DFT results

Within r2SCAN with HSE06 band edges, Mn_Ge in α-quartz GeO2 (No. 152) (remark: a further charge may be stable; this method missed its lab check) is found to have a lowest stable charge state of -1 e.
Within HSE06 ΔSCF on r2SCAN+rVV10 geometries, a surface O atom (bonded to Si, and to Ta of the adsorbate; 0.3 Å below the adsorbate-free surface's top heavy atom) beside the adsorbed product of the step O-TaCl4* + NH3 → O-TaCl3(NH2)* + HCl (earlier: TaCl5 binds at O-H and loses Cl as HCl) on α-cristobalite SiO2(101) with 4.9 single silanols per nm² (coverage 0.61 per nm²) (remark: its lab check passed, but had no case like this; the product may have lower forms) is found to have a binding energy Eb of the oxygen 1s level with respect to the vacuum level of the surface without adsorbates (calibrated to one measured line) of 537.47 eV and an O 1s core-level shift with respect to the substrate line of -0.48 eV.
Within r2SCAN, WC (No. 187) (WC-type phase, compressed in the [0001] direction under uniaxial stress conditions) is found to have a relative volume change at 0.8% compressive strain of -0.5 %, a relative volume change at 2% compressive strain of -1.3 %, a relative volume change at 4% compressive strain of -2.5 %, a relative volume change at 6% compressive strain of -3.7 %, a relative volume change at 8% compressive strain of -4.8 % and a relative volume change at 10% compressive strain of -5.8 %.
An O atom (bonded to 3 In; 2.82 Å from the defect) at interstitial H (charge -1; as H on metal; nearest metals In at 1.8 Å, In at 1.9 Å, In at 3.1 Å, In at 3.3 Å and Ga at 3.4 Å) in amorphous InGaZnO_x (In/Ga/Zn molar ratio 3/1/1) was studied in LAK on r2SCAN geometries (remark: such values missed their lab check; a learned potential made the glass; usually not the lowest form at this charge), where its nuclear quadrupole coupling constant C_Q of ¹⁷O equals 4.49 MHz.